elementary step *SiClI → *SiI + *Cl over Sc/Si-terminated ScSi(010) (lattice parameters ordered c < a < b) / harmonic transition-state theory on optB88-vdW//rev-vdW-DF2 (remark: the same calculation in rev-vdW-DF2 missed its lab check on barriers; the saddle is mainly another motion than the bond's breaking) / lg(k_fwd/s⁻¹) at 200 °C: 12.0 / lg(k_fwd/s⁻¹) at 300 °C: 12.0 / lg(k_fwd/s⁻¹) at 400 °C: 12.0 / log10 of the reverse rate constant in s⁻¹ at 300 °C, per site at unit coverages: -2.5
hydroxylated m-HfO2(-111) (2.3 terminal OH and 2.3 μ-OH per nm²), band of the antisymmetric Hf-O stretch of O bonded to three Hf and Si (mixed with the skeletal bend at Si bonded to three Cl and two O; one mode per cell) at the reacting site after the step O-H* + SiCl4 → O-SiCl3* + HCl, in-plane cell area of 1.3 nm² / PBEsol (remark: not checked against measurements; the product may have lower forms; less sure, as it couples to atoms that were held) / IR intensity per cell from the dynamic dipole normal to the surface: 12 km/mol
SiF adlayer on the Si/Ti-terminated Ti5Si3(0001) surface, in-plane cell area 1.44 nm² / optB88-vdW//rev-vdW-DF2 (remark: not checked against measurements; the program warned about an electronic state) / ΔE_f per adsorbate at θ = 0.7 nm⁻² (ref. HF(g), SiH4(g), H2(g)): -1.79 eV / ΔE_f per adsorbate at θ = 4.2 nm⁻² (ref. HF(g), SiH4(g), H2(g)): -1.93 eV / ΔE_f per adsorbate at θ = 5.6 nm⁻² (ref. HF(g), SiH4(g), H2(g)): -1.84 eV / ΔE_f per adsorbate at θ = 6.3 nm⁻² (ref. HF(g), SiH4(g), H2(g)): -1.79 eV / ΔE_f per adsorbate at θ = 8.3 nm⁻² (ref. HF(g), SiH4(g), H2(g)): -1.57 eV
bilayer of α-In2Se3-type In2Te3 (fourfold side down) on α-In2Se3-type In2Te3 (fourfold side up) in AcBbA CbBaC stacking, stacking listed bottom to top, anions in uppercase / HSE06 on r²SCAN+rVV10 geometries (remark: not checked against measurements) / E_v relative to the top-surface vacuum level (maximum at k = 0.29 × ΓM from Γ): -5.964 eV / VBM weight on layer 1 from the bottom: 50 % / VBM weight on layer 2 from the bottom: 50 % / Γ-point CB edge position vs. top vacuum level: -4.911 eV / proportion of the conduction-band-edge state localised in layer 1 from the bottom: 50 % / proportion of the conduction-band-edge state localised in layer 2 from the bottom: 50 %
amorphous In-Ga-Zn oxide (In:Ga:Zn = 1:3:6), Zn atom (bonded to 5 O at 1.87 to 2.41 Å), defect-free, quenched sample 8 / LAK on r²SCAN geometries (remark: such values missed their lab check; a learned potential made the glass) / ⁶⁷Zn quadrupole coupling constant (C_Q): -30.9 MHz
aqueous Si–Si hydrolysis of the silicon model cluster Si(SiH3)F2–SiH3, +6 explicit H2O, pure H2O, associative / ωB97M-V/SMD//B3LYP-D4 (remark: this method missed its lab check; in ωB97M-V/SMD it lies below a neighboring minimum, so is no barrier from that side) / ΔG‡ of TS3 (step with 2 H transfers) with respect to the separated reactants at 25 °C: 60.6 kJ mol⁻¹
4H-SiC, As–vacancy complex (As_Si–Va_Si), Si_k–Si_k site pair, M(q = -1) = 2 μ_B, M(q = -2) = 1 μ_B / DD-r²SCAN (remark: the spin is unsure) / transition level ε(-/2-) measured from the VBM: 2.49 eV / transition level ε(-/2-) measured down from the CBM: 1.01 eV
Pca2₁ ZrO2 with 6.25% La on cation sites, compensated by vacancies on 1.56% of O sites, (111) film, -1% biaxial strain, Zr30La2O63 SQS cell, homogeneous polarization switching via the tetragonal phase / HSE06 on r²SCAN+rVV10 geometries (remark: not checked against measurements) / switching barrier E_b: 45.6 meV per formula unit